DFT results

Formula & Case & Theory & Remark & Result \\
\hline
amorphous InGaZnO4 of low density (5.24 g/cm³) & In atom (bonded to 5 O; 3.12 Å from the defect) at an O vacancy (charge +2; the missing O was bonded to 1 In, 1 Ga and 1 Zn; nearest metals In at 2.5 Å, Zn at 2.7 Å, Ga at 2.8 Å, Zn at 3.0 Å and In at 3.1 Å) & LAK on r2SCAN geometries & such values missed their lab check, which had only other elements; a learned potential made the glass & quadrupole coupling C_Q of ¹¹⁵In 173 MHz \\
RuCp adsorbed on Al-terminated RuAl(100) & - & optB88-vdW//rev-vdW-DF2 & the same calculation in rev-vdW-DF2 missed its lab check & formation energy (against Ru(s), CH4(g) and H2(g)) 4.68 eV \\